First-principles data

## In2Te in Cmcm, at 1 GPa
r2SCAN meta-GGA results
volume: 29.8 Å³ per atom

## ZnTe in P42/mnm, +4.5% shear strain between [110] and [001]
WC results
theoretical smallest direct gap: 1.069 eV
experiment: unstrained ZnTe (F-43m): band gap = 2.3 eV (bulk)

## Cd3LiKO4 in Cm
DFT (PBEsol) results
enthalpy of formation: -1.26 eV atom⁻¹

## Fe2CoNiB4 in Cm
r2SCAN meta-GGA results
remark: doubtful
ρ: 7.218 g/cm3
average nearest-neighbor distance: 1.953 angstrom